Computed values

At the r²SCAN+rVV10 with HSE06 band edges level, MgAl2Se4(0001) on CeO2(111) shows a ΔE_v (film relative to the substrate) of 1.44 eV and a ΔE_c (film relative to the substrate) of -0.0771 eV.